| crystal | symmetry | method | total magnetic moment per atom [μB/atom] |
|---|---|---|---|
| orthorhombic Sn4O5F6 | Cmmm, no. 65 | DFT-HSE06 | 0.0 |
| BeMoO3 | P21 | DFT-r2SCAN | 0.0 |